Simulation summary

formula  system  method  remark  nuclear quadrupole coupling constant C_Q of ¹⁷O [MHz]
am-InGaZnO4  O atom (bonded to 1 Ga and 3 Zn; 2.87 Å from the defect) at an O vacancy holding two H (charge +2; as one H on metal and a hydroxyl; the missing O was bonded to 3 In and 1 Zn; nearest metals Zn at 1.7 Å, In at 2.2 Å, In at 2.3 Å, In at 2.5 Å and Zn at 3.0 Å)  LAK on r²SCAN geometries  such values missed their lab check; a learned potential made the glass; the sign means little, as η is near 1  -1.83